| crystal | space group | theory | result |
|---|---|---|---|
| hexagonal TlNpO5C | P63/mmc, hexagonal | r²SCAN+U | atomic volume 15.3 Å³/atom |
| trigonal IrNiCl6 | P-31c, trigonal | HSE06 | computed E_gap 0.50 eV |
| monoclinic Na2CN2 | C2/m, monoclinic | r2SCAN | B0 48 GPa |
| orthorhombic SnZn2GeN4 | Pmn21, orthorhombic | r2SCAN | mh* along a 0.38 m_0; hole effective mass along c 2.6 m_0; hole effective mass along the b axis 2.9 m_0 |
| Mg2VN3 | C2/c | r2SCAN | mean Mg Bader volume 4.9 Å^3; mean V Bader volume 7.4 Å^3; mean N Bader volume 16.5 Å^3 |
| orthorhombic Fe2Sc3Ge3 | Cmcm, orthorhombic | r2SCAN | Sc 3d electron count per atom (filled states) 1.9; DOS-weighted average of E − EF over occupied Sc 3d states -1.87 eV; Fe 3d electron count per atom (filled states) 6.8; DOS-weighted average of E − EF over occupied Fe 3d states -2.43 eV; Ge 4s electron count per atom (filled states) 1.4; DOS-weighted average of E − EF over occupied Ge 4s states -9.16 eV |
| monoclinic LaSrO | C2/m, monoclinic | r²SCAN+rVV10 | fractional change in magnetic moment per fractional change in volume -0.30; inverse volume compressibility 23.2 GPa |
| tetragonal In2Ba5Sb | I4/mcm, tetragonal | r2SCAN | N_5d(EF) of Ba in states/(eV·Ba atom) 0.48; N_5s(EF) of In in states/(eV·In atom) 0.022; N_5p(EF) of In in states/(eV·In atom) 0.65; N_5s(EF) of Sb in states/(eV·Sb atom) 0.004; N_5p(EF) of Sb in states/(eV·Sb atom) 0.060 |